First-principles data

Calculations on the gas-phase reaction Ru(PhEt)(chd) → Ru(PhEt) + chd (PhEt: ethylbenzene, chd: 1,3-cyclohexadiene) with r²SCAN-D4//PBE0-D3(BJ) (remark: not checked against measurements) yield an enthalpy of bond dissociation at 298 K of 362.5 kJ mol⁻¹.